Computed values

| compound | symmetry | case | method | remark | result |
|---|---|---|---|---|---|
| wurtzite GaN | P63mc | N on Ga's site, charge -2, spin 1, about C1 symmetry, nucleus: Ga with 4 N at 1.84 to 2.01 Å, 2.79 Å from the atom with the most spin | DD-PBE0 on HSE06 geometries | the state is in doubt; the ground state is unsure | ⁶⁹Ga nuclear quadrupole coupling eQV_zz/h -34.0 MHz; atomic spin population (Voronoi partitioning) 0.003 electrons |
| monoclinic Ga$_{2}$O$_{3}$ | - | substitutional zinc impurity at the gallium site complexed with a substitutional germanium impurity at the gallium site ($\mathrm{Zn_{Ga}}$–$\mathrm{Ge_{Ga}}$), charge +1, spin 1/2, on the Ga site with 4 O at a mean 1.84 Å and the Ga site with 4 O at a mean 1.84 Å, about C1 symmetry, nucleus: Ga with 4 O at 1.82 to 1.87 Å, 3.23 Å from the atom with the most spin | PBEsol on HSE06 geometries | the sign means little, as η is near 1 | ⁶⁹Ga nuclear quadrupole coupling eQV_zz/h 18.6 MHz |